Computed values

Within r²SCAN+rVV10 shifted to the HSE06 gap, NaLi2AsSe4 (I-42m) is found to have a computed onset above band gap of 0.84 eV, an onset of direct absorption at 10 per μm of 3.01 eV, a direct absorption at 589 nm of 0.080 per μm and an efficiency of an ideal solar cell 0.5 μm thick by direct absorption of 9.0 %.

Within r²SCAN shifted to the HSE06 gap, CaTiN2 (R-3m) is found to have a computed onset above band gap of 1.21 eV, an onset of direct absorption at 10 per μm of 2.18 eV, a direct absorption at 589 nm of 4.0 per μm and an efficiency of an ideal solar cell 0.5 μm thick by direct absorption of 6.4 %.

Within r²SCAN+rVV10 shifted to the HSE06 gap, MgZnTe2 (Pmn2_1) is found to have a computed onset above band gap of 0.05 eV, an onset of direct absorption at 10 per μm of 3.43 eV, a direct absorption at 589 nm of 0.00 per μm and an efficiency of an ideal solar cell 0.5 μm thick by direct absorption of 7.6 %.

Ca2CoReO6 (P2_1/c) was studied in r²SCAN+U shifted to the HSE06 gap, where its computed onset above band gap equals 0.01 eV, its onset of direct absorption at 10 per μm equals 1.27 eV, its direct absorption at 589 nm equals 0.61 per μm and its efficiency of an ideal solar cell 0.5 μm thick by direct absorption equals 25.9 %.

ZrP2Se6 (P4_2/m) was studied in r²SCAN+rVV10 shifted to the HSE06 gap, where its computed onset above band gap equals 0.20 eV, its onset of direct absorption at 10 per μm equals 2.40 eV, its direct absorption at 589 nm equals 5.8 per μm and its efficiency of an ideal solar cell 0.5 μm thick by direct absorption equals 21.1 %.

CrSnIrO6 (P42nm) was studied in r²SCAN+U shifted to the HSE06 gap, where its computed onset above band gap equals 0.01 eV, its onset of direct absorption at 10 per μm equals 1.21 eV, its direct absorption at 589 nm equals 21 per μm and its efficiency of an ideal solar cell 0.5 μm thick by direct absorption equals 33.2 %.

Cs3La2US6 (C2/m) was studied in r²SCAN+rVV10 shifted to the HSE06 gap, where its computed onset above band gap equals 0.03 eV, its onset of direct absorption at 10 per μm equals 3.83 eV, its direct absorption at 589 nm equals 3.4 per μm and its efficiency of an ideal solar cell 0.5 μm thick by direct absorption equals 28.9 %.

CsK3ZnSb2 (P6_3/mmc) was studied in r²SCAN+rVV10 shifted to the HSE06 gap, where its computed onset above band gap equals 0.17 eV, its onset of direct absorption at 10 per μm equals 2.26 eV and its efficiency of an ideal solar cell 0.5 μm thick by direct absorption equals 23.4 %.

Within r²SCAN+rVV10 shifted to the HSE06 gap, Ge2S3 (Pnma) is found to have a computed onset above band gap of 0.26 eV, an onset of direct absorption at 10 per μm of 2.46 eV, a direct absorption at 589 nm of 4.6 per μm and an efficiency of an ideal solar cell 0.5 μm thick by direct absorption of 23.7 %.

AgVICl6 (P1) was studied in r²SCAN+rVV10 shifted to the HSE06 gap, where its computed onset above band gap equals 0.12 eV, its onset of direct absorption at 10 per μm equals 2.66 eV, its direct absorption at 589 nm equals 4.4 per μm and its efficiency of an ideal solar cell 0.5 μm thick by direct absorption equals 21.1 %.

Cs2CeSc2Se6 (C2/m) was studied in r²SCAN+rVV10 shifted to the HSE06 gap, where its computed onset above band gap equals 0.38 eV, its onset of direct absorption at 10 per μm equals 2.51 eV, its direct absorption at 589 nm equals 0.12 per μm and its efficiency of an ideal solar cell 0.5 μm thick by direct absorption equals 14.0 %.

Within r²SCAN+rVV10 shifted to the HSE06 gap, alpha-GeSe (Pnma) is found to have a computed onset above band gap of 0.50 eV, an onset of direct absorption at 10 per μm of 2.17 eV, a direct absorption at 589 nm of 8.1 per μm and an efficiency of an ideal solar cell 0.5 μm thick by direct absorption of 20.4 %.